{"formula": "tetragonal Y4RuZn3", "sg": "P4/mmm", "xc": "rev-vdW-DF2", "density of states within about 0.2 eV of the Fermi level [states/eV per atom]": 0.861}
{"formula": "Sr2NiCuSb2", "sg": "P-6m2", "xc": "HISS", "density of states within about 0.2 eV of the Fermi level [states/eV per atom]": 0.199, "shear modulus (Hill average) [GPa]": 28.86, "Young's modulus (Hill average) [GPa]": 73.99, "elastic constant C11 [GPa]": 110.5, "elastic constant C12 [GPa]": 63.20, "elastic constant C13 [GPa]": 24.91}
{"formula": "ScPt2Zn", "sg": "I4/mmm", "case": "-2.25% uniaxial strain along [100], other dimensions held", "xc": "LDA", "density of states within about 0.2 eV of the Fermi level [states/eV per atom]": 0.283, "mean Fermi velocity [10⁵ m/s]": 7.461, "energy relative to the unstrained cell [meV/atom]": 6.764, "uniaxial stress, positive in tension [GPa]": -6.483}
{"formula": "trigonal Hf3TaCN3", "sg": "P3m1", "xc": "HSE", "density of states within about 0.2 eV of the Fermi level [states/eV per atom]": 0.205}
{"formula": "tetragonal LiYSn2", "sg": "I4/mmm", "xc": "GGA-PBEsol", "density of states within about 0.2 eV of the Fermi level [states/eV per atom]": 0.365, "mean Fermi velocity [10⁵ m/s]": 5.716, "shear modulus (Hill average) [GPa]": 23.62, "Young's modulus (Hill average) [GPa]": 62.12, "elastic constant C11 [GPa]": 81.41, "elastic constant C12 [GPa]": 36.48}
{"formula": "Hg5S2SeTe2", "sg": "C2/m", "xc": "HISS", "density of states within about 0.2 eV of the Fermi level [states/eV per atom]": 0.194}
{"formula": "cubic ordered Mg0.5Cd0.5Ag", "sg": "Fm-3m", "xc": "N12-SX", "density of states within about 0.2 eV of the Fermi level [states/eV per atom]": 0.236, "mean Fermi velocity [10⁵ m/s]": 15.42}
{"formula": "GeSiC", "sg": "P3m1", "case": "at 9 GPa", "xc": "GFN1-xTB (tight binding)", "density of states within about 0.2 eV of the Fermi level [states/eV per atom]": 0.228}
{"formula": "TiTa2NbC4", "sg": "P4/mmm", "xc": "r²SCAN", "remark": "doubtful", "density of states within about 0.2 eV of the Fermi level [states/eV per atom]": 0.331}
{"formula": "AuCd5", "sg": "P-62m", "xc": "GGA-PBEsol", "density of states within about 0.2 eV of the Fermi level [states/eV per atom]": 0.201, "shear modulus (Hill average) [GPa]": 27.80, "Young's modulus (Hill average) [GPa]": 74.89, "elastic constant C11 [GPa]": 108.4, "elastic constant C12 [GPa]": 55.58, "elastic constant C13 [GPa]": 75.01}
{"formula": "MnBi2", "sg": "Pnnm", "xc": "vdW-DF2", "remark": "not the ground state; doubtful: it relaxed to a cell whose proportions differ from the given one's by over 8%", "density of states within about 0.2 eV of the Fermi level [states/eV per atom]": 0.474, "spin polarisation near the Fermi level [%]": 24.75, "largest spin moment on one atom [μB]": 3.463}
{"formula": "GaSnO2", "sg": "R-3m", "xc": "GGA-PBEsol", "density of states within about 0.2 eV of the Fermi level [states/eV per atom]": 0.103, "shear modulus (Hill average) [GPa]": 55.93, "Young's modulus (Hill average) [GPa]": 147.9, "elastic constant C11 [GPa]": 240.2, "elastic constant C12 [GPa]": 110.4, "elastic constant C13 [GPa]": 48.66}
{"formula": "orthorhombic CoPdAgIn", "sg": "Pmmm", "xc": "vdW-DF-C09", "remark": "doubtful: it relaxed to a cell whose proportions differ from the given one's by over 8%", "density of states within about 0.2 eV of the Fermi level [states/eV per atom]": 0.933, "mean Fermi velocity [10⁵ m/s]": 2.009, "spin polarisation near the Fermi level [%]": -72.93, "largest spin moment on one atom [μB]": 1.131}
{"formula": "trigonal Nb2W4Mo3", "sg": "P-3m1", "xc": "LDA", "density of states within about 0.2 eV of the Fermi level [states/eV per atom]": 0.507}
{"formula": "orthorhombic HfTiCN", "sg": "Pmma", "xc": "HISS", "density of states within about 0.2 eV of the Fermi level [states/eV per atom]": 0.321}
{"formula": "tetragonal tungsten digermanide", "sg": "I4/mmm", "xc": "BEEF-vdW", "density of states within about 0.2 eV of the Fermi level [states/eV per atom]": 0.305, "mean Fermi velocity [10⁵ m/s]": 4.465}